## ordered LaTe0.75S1.25 (P2)
optB88-vdW results
electronic density of states near the Fermi level (within about 0.4 eV): 0.079 states/eV per atom

## (001) Cs4RuO4 surface (I4/m), 8.8 Å film
r²SCAN results
remark: not the ground state
surface energy: 0.25 J m⁻²

## (100) ZrNbSb surface (Pnma), 7.3 Å film
HSEsol results
E_vac − E_F: 2.81 eV

## (001) Sc3SeS2 surface (Immm), 5.6 Å film
r²SCAN+SOC results
electronic density of states near the Fermi level (within about 0.2 eV): 0.856 states/eV per atom